DFT results

1. K3GaTe3 (space group P21/c): HSE06 calculated band gap 2.5 eV
2. In₄N₇Y₃ (space group C2/m, No. 12): PET-OMat-S (machine-learned potential) lowest optical phonon at the zone centre (negative if imaginary) 94.14 cm⁻¹